Simulation summary

[rev-vdW-DF2] Rh(211) with adsorbed SiF: d_min(Si–Rh), adsorbate Si to surface Rh = 2.38 Å, internal F-Si bond length of the adsorbate = 1.61 Å